Simulation summary

Formula; Space group; System; Theory; Mean atomic volume [Å³ per atom]
WSSe; P-6m2; at 4.5 GPa; r2SCAN+rVV10+SOC; 18.0